DFT results

Formula; Space group; Theory; Result
Ru7Ta; P-6m2; r2SCAN; atomic volume 14.0 Å^3/atom
Mo2ScCaO8; I-4; r2SCAN+U; "mean atoms-in-molecules (AIM) basin volume for Ca 10.8 Å³; mean atoms-in-molecules (AIM) basin volume for Sc 8.6 Å³; mean atoms-in-molecules (AIM) basin volume for Mo 9.9 Å³; mean atoms-in-molecules (AIM) basin volume for O 12.8 Å³"
Mg3AgAu2; P-3m1; r2SCAN; "shear modulus μ 32.0 GPa; Young's modulus 85.3 GPa; negative ratio of transverse to axial strain 0.33; mass per unit volume 9.02 g/cm^3; inverse volume compressibility 84.2 GPa; universal elastic anisotropy index 2.7"
Ga2GeS4; Cccm; r2SCAN; "energy above hull (E_hull) 135 meV per atom; cohesive energy per atom 3.59 eV/atom; mass per unit volume 3.83 g/cm^3"